First-principles data

scalar-relativistic r2SCAN run on isolated system of one neutral helium atom and one neutral tungsten atom, ΔE = E_pair − ΣE_atom, lowest electronic state identified (remark: not checked against measurements; lacks spin-orbit coupling, which matters here) finished: interaction energy (1.2 Å apart) = 8.718 eV, interaction energy (1.3 Å apart) = 5.695 eV, interaction energy (1.4 Å apart) = 3.859 eV, interaction energy (1.5 Å apart) = 2.773 eV, interaction energy (1.6 Å apart) = 1.973 eV, interaction energy (1.8 Å apart) = 1.028 eV
scalar-relativistic LDA run on isolated system of one neutral sulfur atom and one neutral mercury atom, ΔE = E_pair − ΣE_atom, lowest electronic state identified (remark: not checked against measurements) finished: interaction energy (2.2 Å apart) = -1.341 eV, interaction energy (2.4 Å apart) = -1.106 eV
scalar-relativistic Hartree-Fock run on isolated system of one neutral helium atom and one neutral antimony atom, ΔE = E_pair − ΣE_atom, lowest electronic state identified (remark: not checked against measurements) finished: interaction energy (2.4 Å apart) = 0.587 eV, interaction energy (2.6 Å apart) = 0.344 eV, interaction energy (2.8 Å apart) = 0.199 eV, interaction energy (3 Å apart) = 0.115 eV, interaction energy (3.25 Å apart) = 0.057 eV
scalar-relativistic r2SCAN run on isolated system of one neutral arsenic atom and one neutral zirconium atom, ΔE = E_pair − ΣE_atom, lowest electronic state identified (remark: not checked against measurements; r2SCAN's free Zr atom has a configuration that isn't the lowest in CCSD(T)) finished: interaction energy (1.6 Å apart) = 10.66 eV, interaction energy (1.8 Å apart) = 2.040 eV, interaction energy (2 Å apart) = -1.852 eV, interaction energy (2.2 Å apart) = -3.132 eV
scalar-relativistic PBE0 run on isolated system of one neutral carbon atom and one neutral cesium atom, ΔE = E_pair − ΣE_atom, lowest electronic state identified (remark: not checked against measurements) finished: interaction energy (1.6 Å apart) = 3.789 eV, interaction energy (1.8 Å apart) = 0.899 eV, interaction energy (2 Å apart) = -0.474 eV, interaction energy (2.2 Å apart) = -1.613 eV
scalar-relativistic LDA run on isolated system of one neutral copper atom and one neutral xenon atom, ΔE = E_pair − ΣE_atom, lowest electronic state identified (remark: not checked against measurements) finished: interaction energy (1.3 Å apart) = 41.11 eV, interaction energy (1.4 Å apart) = 26.49 eV, interaction energy (1.5 Å apart) = 16.95 eV, interaction energy (1.6 Å apart) = 10.69 eV, interaction energy (1.8 Å apart) = 3.921 eV, interaction energy (2 Å apart) = 1.132 eV
scalar-relativistic r2SCAN run on isolated system of one neutral copper atom and one neutral barium atom, ΔE = E_pair − ΣE_atom, lowest electronic state identified (remark: not checked against measurements) finished: interaction energy (0.3 Å apart) = 9643.1 eV, interaction energy (0.35 Å apart) = 6488.4 eV, interaction energy (0.4 Å apart) = 4547.4 eV, interaction energy (0.45 Å apart) = 3194.3 eV, interaction energy (0.5 Å apart) = 2283.9 eV, interaction energy (0.6 Å apart) = 1258.6 eV
scalar-relativistic r2SCAN run on an isolated pair of neutral Zn and Sb atoms, lowest electronic state found, relative to the separate atoms (remark: not checked against measurements) finished: interaction energy (1.3 Å apart) = 42.54 eV, interaction energy (1.4 Å apart) = 27.56 eV, interaction energy (1.5 Å apart) = 17.90 eV, interaction energy (1.6 Å apart) = 11.56 eV, interaction energy (1.8 Å apart) = 4.575 eV, interaction energy (2 Å apart) = 1.550 eV
scalar-relativistic CCSD(T) run on an isolated pair of neutral Rb and Ag atoms, lowest electronic state found, relative to the separate atoms (remark: not checked against measurements) finished: interaction energy (1.6 Å apart) = 15.60 eV, interaction energy (1.8 Å apart) = 6.670 eV, interaction energy (2 Å apart) = 2.535 eV, interaction energy (2.2 Å apart) = 0.491 eV, interaction energy (2.4 Å apart) = -0.588 eV, interaction energy (2.6 Å apart) = -1.167 eV
scalar-relativistic r2SCAN run on an isolated pair of neutral Mg and Pt atoms, lowest electronic state found, relative to the separate atoms (remark: not checked against measurements) finished: interaction energy (0.25 Å apart) = 8846.5 eV, interaction energy (0.3 Å apart) = 5654.2 eV, interaction energy (0.35 Å apart) = 3799.5 eV, interaction energy (0.4 Å apart) = 2654.3 eV, interaction energy (0.45 Å apart) = 1897.3 eV, interaction energy (0.5 Å apart) = 1376.8 eV
scalar-relativistic Hartree-Fock run on isolated system of one neutral sodium atom and one neutral bromine atom, ΔE = E_pair − ΣE_atom, lowest electronic state identified (remark: not checked against measurements) finished: interaction energy (1.1 Å apart) = 45.64 eV, interaction energy (1.2 Å apart) = 32.02 eV, interaction energy (1.3 Å apart) = 22.67 eV, interaction energy (1.4 Å apart) = 15.76 eV, interaction energy (1.5 Å apart) = 10.50 eV, interaction energy (1.6 Å apart) = 6.520 eV
scalar-relativistic LDA run on an isolated pair of neutral P and Co atoms, lowest electronic state found, relative to the separate atoms (remark: not checked against measurements) finished: interaction energy (1.1 Å apart) = 29.11 eV, interaction energy (1.2 Å apart) = 16.44 eV, interaction energy (1.3 Å apart) = 8.166 eV, interaction energy (1.4 Å apart) = 2.906 eV, interaction energy (1.5 Å apart) = -0.393 eV, interaction energy (1.6 Å apart) = -2.365 eV